DFT results

Formula; Symmetry; System; Theory; Work function Φ [eV]
Hf5MnFe4(110) surface; P4/mmm, #123; 6.6 Å slab; HSE06; 4.5
BaGaAl(100) surface; P4/nmm, #129; 6.7 Å slab; rSCAN; 3.0
MoPt5(10-10) surface; P-62m, #189; 4.1 Å slab; r2SCAN; 5.5
HfTa2SnSe8; P2/m; sheet, 2 layers; MS1; 5.2